Task: estimate the r2SCAN+rVV10 result for the reaction Si3H8(g) + H* → Si2H5* + SiH4(g) (exchange with a surface group; the molecule's Si atom gives one of its own H atoms to the leaving group, and takes the surface's) at a surface Ge atom on H-terminated Ge(001)-(2×1) (lateral cell area of 2.56 nm²).
Answer: transition-state interatomic distance of the Si–Ge bond made in the reaction 3.53 Å, distance between Si and H at the transition state, the shorter of two bonds the reaction forms 1.62 Å, distance between Si and H at the transition state, the longer of two bonds the reaction forms 2.07 Å, R(Si-Si) in the transition-state geometry, bond broken 2.82 Å, transition-state interatomic distance of the Si–H bond broken in the reaction 1.67 Å and transition-state interatomic distance of the Ge–H bond broken in the reaction 1.57 Å